We ran GAM on the Nb-Ru-Cu compound Nb2RuCu in Cmmm, No. 65 and found that its density of states N(E) averaged over approximately E_F ± 0.2 eV is 0.879 states/eV per atom and its ⟨v_F⟩ is 4.030 10⁵ m/s.